Formula & Space group & Theory & Remark & Pugh's ratio B/G & P-wave velocity V$_P$ [km/s] & Transverse elastic wave velocity v$_t$ [km/s] & Average acoustic velocity [km/s] & Debye temperature T$_D$ [K] & Amorphous limit of the lattice thermal conductivity [W m-1 K-1] \\
\hline
BiInSnO$_6$ & #102 & r2SCAN & - & 2.29 & 5.99 & 3.14 & 3.52 & 446 & 1.2 \\
Sc2NiIr & P4/mmm & r2SCAN & metallic, and in good metals electrons carry most of the heat & 2.31 & 5.08 & 2.66 & 2.98 & 351 & 0.91 \\
ordered Hf$_{0.5}$Ti$_{0.5}$FeRhAl & #115 & r2SCAN & - & 1.61 & 6.43 & 3.75 & 4.16 & 518 & 1.4 \\
double perovskite La$_2$CuIrO$_6$ & #2 & r2SCAN & - & 4.66 & 4.81 & 1.97 & 2.23 & 285 & 0.90 \\
Ba$_3$BiO$_6$ & #14 & r2SCAN & metallic, and in good metals electrons carry most of the heat & 3.03 & 4.27 & 2.04 & 2.30 & 259 & 0.67 \\
ZrGaGe & #63 & r2SCAN & metallic, and in good metals electrons carry most of the heat & 1.51 & 5.45 & 3.23 & 3.58 & 405 & 0.96 \\
Mg$_2$HfPt$_9$ & #123 & r2SCAN & metallic, and in good metals electrons carry most of the heat & 2.31 & 4.41 & 2.31 & 2.59 & 309 & 0.81 \\
C$_{14}$H$_{10}$Cl$_4$ & #4 & r²SCAN+rVV10 & - & 2.52 & 3.14 & 1.60 & 1.79 & 236 & 0.69 \\
MgAlCrO$_4$ spinel & #74 & r²SCAN+U & - & 2.07 & 8.91 & 4.84 & 5.40 & 748 & 2.2 \\
Pd$_2$IrSe$_6$ & #12 & r²SCAN+rVV10 & metallic, and in good metals electrons carry most of the heat & 2.07 & 3.64 & 1.97 & 2.20 & 241 & 0.57 \\
GaSiTe$_3$ & #162 & r²SCAN+rVV10 & - & 1.82 & 3.07 & 1.73 & 1.92 & 186 & 0.38 \\
YPd4Al3 & R-3m & r2SCAN & metallic, and in good metals electrons carry most of the heat & 2.31 & 5.10 & 2.67 & 2.99 & 348 & 0.89 \\
Sr$_2$SiO$_3$Cl$_2$ & #87 & r2SCAN & - & 2.43 & 5.21 & 2.69 & 3.01 & 337 & 0.84 \\
Ca$_3$PBr$_3$ & #214 & r²SCAN+rVV10 & - & 1.45 & 4.12 & 2.47 & 2.73 & 266 & 0.54 \\
SI2O6 & C2/c & r²SCAN+rVV10 & - & 2.11 & 3.76 & 2.03 & 2.26 & 268 & 0.69 \\
LaRuGeO & #129 & r²SCAN+rVV10 & metallic, and in good metals electrons carry most of the heat & 2.26 & 4.53 & 2.39 & 2.67 & 301 & 0.74 \\
Mn$_4$FeC$_2$ & #5 & r2SCAN & metallic, and in good metals electrons carry most of the heat & 1.59 & 5.86 & 3.43 & 3.80 & 522 & 1.5 \\
Sc$_2$Cr$_2$Ge$_2$C & #139 & r2SCAN & metallic, and in good metals electrons carry most of the heat & 1.39 & 6.09 & 3.69 & 4.08 & 486 & 1.2 \\
Au$_3$As & #59 & r2SCAN & metallic, and in good metals electrons carry most of the heat & 3.98 & 2.67 & 1.16 & 1.31 & 144 & 0.38 \\
Rb$_3$NiO$_2$ & #92 & r2SCAN & - & 2.06 & 3.12 & 1.69 & 1.89 & 195 & 0.44 \\
Y$_3$BC$_3$ & #63 & r2SCAN & metallic, and in good metals electrons carry most of the heat & 2.22 & 6.30 & 3.34 & 3.74 & 449 & 1.2 \\
Mg$_6$MnGa$_2$ & #8 & r2SCAN & metallic, and in good metals electrons carry most of the heat & 1.89 & 5.04 & 2.80 & 3.12 & 345 & 0.81 \\
Sr2MgGa3Ge4 & P-4m2 & r2SCAN & metallic, and in good metals electrons carry most of the heat & 2.56 & 4.04 & 2.05 & 2.29 & 243 & 0.57 \\
PdGeTe & #29 & r2SCAN & metallic, and in good metals electrons carry most of the heat & 2.08 & 4.40 & 2.38 & 2.66 & 286 & 0.67 \\
Mg$_{14}$NbCu & #187 & r2SCAN & metallic, and in good metals electrons carry most of the heat & 1.74 & 5.63 & 3.21 & 3.57 & 386 & 0.88 \\
PdAuZn6 & P4/mmm & r2SCAN & metallic, and in good metals electrons carry most of the heat & 3.31 & 4.17 & 1.93 & 2.18 & 267 & 0.76 \\
Y$_6$SiTe$_3$Se$_2$ & #12 & r²SCAN+rVV10 & metallic, and in good metals electrons carry most of the heat & 1.67 & 4.74 & 2.73 & 3.04 & 303 & 0.64 \\
AuSbF$_6$ & #2 & r2SCAN & - & 3.10 & 2.04 & 0.97 & 1.09 & 128 & 0.34 \\
YSc$_3$Au$_4$ & #166 & r2SCAN & metallic, and in good metals electrons carry most of the heat & 2.87 & 3.80 & 1.85 & 2.08 & 227 & 0.56 \\
CaAgVO$_4$ & #62 & r2SCAN & - & 1.79 & 4.81 & 2.72 & 3.02 & 375 & 0.99 \\
LiGe$_2$VO$_6$ & #14 & r²SCAN+U & - & 1.72 & 6.41 & 3.66 & 4.07 & 544 & 1.5 \\
La$_2$YInC & #123 & r2SCAN & metallic, and in good metals electrons carry most of the heat & 1.42 & 4.58 & 2.76 & 3.05 & 302 & 0.62 \\